First-principles data

[r²SCAN] tetragonal LuBi2O4I in P4/mmm, #123: u_rms of I along c at 298 K = 0.132 Å, √⟨u_⊥c²⟩ of I at 298 K = 0.104 Å
[r²SCAN] monoclinic BaSrCuO3 in C2/m, #12, for T = 300 K: median MFP of heat-carrying phonons = 38 nm, thermal-conductivity-weighted median phonon group velocity = 2.8 km/s, median τ_ph (heat carriers) = 13 ps
[PBEsol+U] rhombohedral Ca4RuO6 in R-3c, #167 (remark: without LO-TO splitting): highest-frequency Γ mode without LO–TO splitting = 639 cm-1
[HSE06] hexagonal PuF3 in P6_3/mmc, #194: high-frequency relative permittivity = 2.88, refr. index = 1.70, birefringence Δn = 0.029, electronic zero-frequency reflectivity R(0) = 0.067, α_el = 4.81 Å³ per formula unit; vs expt.: PuF3 (P-3c1): refractive index 1.685 (at 589 nm, along c)
[r²SCAN + SOC] monoclinic SrSn2F6 in C2/c, #15, electrons: Seebeck coefficient at 900 K and a carrier concentration of 1e+18 cm⁻³ = -739 μV/K, Seebeck coefficient at 900 K and a carrier concentration of 1e+19 cm⁻³ = -541 μV/K, Seebeck coefficient at 900 K and a carrier concentration of 1e+20 cm⁻³ = -343 μV/K, Seebeck coefficient at 900 K and a carrier concentration of 1e+21 cm⁻³ = -148 μV/K
[r²SCAN + SOC] monoclinic Rb6AlSb3 in P2_1/m, #11, electrons (remark: The undoped crystal's own electrons and holes change the coefficient by 10 μV/K or more up to 10¹⁸ per cm³ at 900 K, and the second set's often at heavier doping and lower temperature too. Those values hang on the gap, and on giving electrons and holes the same relaxation time. r2SCAN usually makes a gap too narrow. HSE06 gives these bands a gap of 0.89 eV): Seebeck coefficient at room temperature and a carrier concentration of 1e+18 cm⁻³ = -318 μV/K, Seebeck coefficient at room temperature and a carrier concentration of 1e+19 cm⁻³ = -141 μV/K, Seebeck coefficient at room temperature and a carrier concentration of 1e+20 cm⁻³ = -57 μV/K, Seebeck coefficient at room temperature and a carrier concentration of 1e+21 cm⁻³ = -21 μV/K
[r²SCAN] orthorhombic Ca6Co(CN2)2N3 in P2_12_12, #18 (remark: without LO-TO splitting): highest-frequency Γ mode without LO–TO splitting = 2088 cm-1
[r²SCAN] orthorhombic LaScS3 in Pnma, #62, for T = 300 K: lattice thermal conductivity along the a axis = 1.5 W/mK, κ_ph ∥ b = 2.9 W/mK, c-axis lattice thermal conductivity = 1.7 W/mK
[r²SCAN] tetragonal SrAu2O4 in I4_1/a, #88: thermal expansion coefficient along the a axis at room temperature = 10.3 ppm/°C, linear thermal expansion coefficient α_b at room temperature = 10.3 ppm/°C, linear thermal expansion coefficient along the c axis at room temperature = 5.3 ppm/°C
[r²SCAN+rVV10 and r²SCAN] monoclinic Ag2Ga2Te3S in C2, #5 (remark: signs depend on the cell's orientation): piezoelectric modulus e14 = -0.12 C/m2, piezoelectric modulus e16 = -0.06 C/m2, piezoelectric modulus e21 = -0.03 C/m2, piezoelectric modulus e22 = 0.06 C/m2, piezoelectric modulus e23 = 0.36 C/m2, piezoelectric modulus e25 = 0.07 C/m2
[PBEsol] cubic Ni2FeO4 in Fd-3m, #227: minority-spin plasma energy = 1.9 eV, minority-spin DOS at E_F = 0.40 per eV per atom, spin-resolved e-ph coupling parameter λ (minority spin) = 1.11, minority-spin transport electron-phonon coupling constant = 1.15
[r²SCAN] orthorhombic FeSeS in Pmn2_1, #31: one-dimensional rms displacement of Fe atoms at 0 K = 0.035 Å, one-dimensional rms displacement of Se atoms at 0 K = 0.034 Å, one-dimensional rms displacement of S atoms at 0 K = 0.042 Å
[r²SCAN] cubic Ta4Ni2N in Fd-3m, #227: centroid of the Ta-projected phonon DOS = 143 cm-1, centroid of the Ni-projected phonon DOS = 202 cm-1, centroid of the N-projected phonon DOS = 574 cm-1
[r²SCAN and HSE06] monoclinic Cu2MoO5 in C2/m, #12: ε_s = 8.7
[r²SCAN + SOC] beta-Ga2Se3 in Cc: undoped Seebeck coefficient α at 900 K (scattering rate ∝ DOS) = -864 μV/K
[r²SCAN] Ba3SrRu2O9 in C2/c, at 300 K: third-order force as a percentage of the second-order force for classical thermal displacements = 17, % of heat-carrying phonon scattering from 4ph processes = 22, percentage of κ_lat carried by phonon coherences = 50